Simulation summary

crystal	space group	system	method	remark	substitution energy [eV]
SrMgIn2Al	I-4m2	Cd substituting for Mg, 1 in 5	PET-OMAD-S (machine-learned potential)	-	0.1
MgZn7S7Se	P3m1	Br substituting for S (site 6 of 7), 1 in 21	PET-OMat-S (machine-learned potential)	-	0.9
WPt6In	P4/mmm, tetragonal	Ga at the In position, 1 of 4 replaced	SevenNet-l3i5 (machine-learned potential)	-	-0.1
SrCaAuSi3	Fmmm, orthorhombic	Sb at the Si position (site 1 of 2), 1 of 12 replaced	SG4	doubtful: it includes the strain energy of another functional's geometry	0.5
Ag7Al3	P-1	Zn substituting for Al (next to 12 Ag), 1 in 9	PBEsol	doubtful	0.2
TiTa2Mo6	P-31m	Ag substituting for Mo, 1 in 18	PET-OMat-S (machine-learned potential)	-	2.2
InAlN2	R3m	C substituting for N (next to 1 Al and 3 In), 1 in 16	HSE06	doubtful: the k-mesh, or the interpolation on it, may be too coarse	4.0
RaO (radium oxide)	Fm-3m, cubic	Cs at the Ra position, 1 of 16 replaced	PBEsol	doubtful	2.9
CaCuSn	P4/nmm	Co substituting for Cu, 1 in 8	PBEsol	-	0.5
Ag7Sn	Fm-3m, cubic	Ge at the Sn position, 1 of 4 replaced	rev-vdW-DF2	doubtful: it includes the strain energy of another functional's geometry	0.2
BaPd4BiP2	P4/mmm	Pb substituting for Bi, 1 in 4	HSE06	doubtful: it includes the strain energy of another functional's geometry	0.0
Ca3Ga5	P21/m	Ge substituting for Ga (site 1 of 3), 1 in 20	PBEsol	-	-0.3
Ca2RuRh3Si4	P-4m2, tetragonal	Ir at the Rh position (site 2 of 3), 1 of 12 replaced	PBEsol	-	0.1
ordered Cd0.8Zn0.2Se0.2Te0.8	I-4m2, tetragonal	Al at the Cd position (next to 4 Te), 1 of 20 replaced	HSE06	doubtful: it includes the strain energy of another functional's geometry	1.1
SrTa3O6	R3m, rhombohedral	K at the Sr position, 1 of 5 replaced	PBEsol	-	0.5
ordered Ga1.5Al1.5BP4	R3m, rhombohedral	Se at the P position (site 1 of 8), 1 of 24 replaced	SCAN+rVV10	doubtful: it includes the strain energy of another functional's geometry	0.5
Tl2ZrBr6	R-3	Cd substituting for Tl, 1 in 8	LDA	doubtful: it includes the strain energy of another functional's geometry	1.6
Y6MnAs2	P31m	Zn substituting for As, 1 in 6	MACE-MPA-0 (machine-learned potential)	-	2.4
ScAuAl	P-62c	Zn substituting for Au (next to 6 Al and 3 Sc), 1 in 12	vdW-DF3-opt2	doubtful: it includes the strain energy of another functional's geometry	1.0
LiLa2FeO6	R-3, rhombohedral	Ag at the Li position, 1 of 4 replaced	PBEsol	not the ground state	4.4
CoCu2Al4	C2/m, monoclinic	Au at the Cu position, 1 of 10 replaced	r2SCAN	-	-0.3
CdZn5Se6	C222	Ga substituting for Zn (site 1 of 3), 1 in 10	PBEsol	doubtful: it relaxed to a cell whose proportions differ from the given one's by over 8%	1.1
Cd2HgZn3S6	P3m1, trigonal	Sb at the S position (next to 1 Hg and 3 Zn), 1 of 18 replaced	r2SCAN	-	2.6
Cu2AlBSe4	I-4, tetragonal	Pb at the B position, 1 of 4 replaced	PET-OMat-S (machine-learned potential)	-	0.5